Simulation summary

SnNbTi2 [P4/mmm, No. 123] by PBEsol => compression modulus 132 GPa
MnCoF6 [R-3] by r²SCAN (remark: not the ground state) => CBM effective mass 3.52 mₑ
Mg4LaY [F-43m] by PBEsol => D(E) averaged from about 0.2 eV below to about 0.2 eV above EF 1.071 states/eV per atom, orientationally averaged unscreened plasma frequency 3.404 eV, direction-averaged ρλ 14.08 10⁻¹⁶ Ω m²
Cd4S3Te [Cm, No. 8] by r²SCAN => volume 27.6 A^3/atom
D022 Al3Nb by PBEsol (remark: without LO-TO splitting) => ω_max(Γ) 359 1/cm
Sn2Rh4VNb [Cmmm, No. 65] by HSE06 (remark: not the ground state) => volume 15.6 A^3/atom
MgNiRuZr [F-43m, No. 216] by PBEsol => resistivity ρ at 300 K 17.7 μΩ cm
Ga4P3As [P-43m] by SOGGA11-X => computed min. direct gap 3.699 eV
RbLiZnO2 [P3m1] by WC => heat of formation -1.56 eV atom⁻¹
ZnBeSi2P4 [I-4, No. 82] by r²SCAN => compression modulus 97 GPa
AlRuSc2 [Fm-3m, No. 225] by HSE06 => D(E) averaged from about 0.2 eV below to about 0.2 eV above EF 0.445 states/eV per atom, average Fermi velocity 5.633 10⁵ m/s
Ga3Zr5HfN3 [Cm, No. 8] by r²SCAN => computed Eg 0.00 eV
Sn2CdBeP4 [I-4, No. 82] by r²SCAN => directional harmonic mean hole mass ⟨1/mh*⟩⁻¹ 0.212 mₑ
AlLiRb2F6 [P-3m1, No. 164], biaxially strained by -2% in the (11-20) plane by HSE06 => computed min. direct gap 9.319 eV, strain energy 2.623 meV/atom, average in-plane stress (σxx + σyy)/2 (tensile > 0) -1.442 GPa
GaAlPAs [R3m], -1% uniaxial strain along [0001] by PET-MAD-S 1.6+D3(BJ) (machine-learned potential) => lowest zone-center optical phonon frequency (negative if imaginary) 72.16 1/cm
Ga4Ti2Lu [I4/mmm, No. 139] by vdW-DF2 => volume 18.9 A^3/atom